{"formula": "Ag₃PS₄", "sg": "Pmn2₁", "case": "gap: own, wavelength: 193, period: 100, width: 30, height: 150", "xc": "Meep, on r²SCAN+rVV10", "wire grid polarizer contrast ratio at 193 nm [dB]": 34.3, "TM transmittance of the wire-grid polarizer at 193 nm [%]": 26}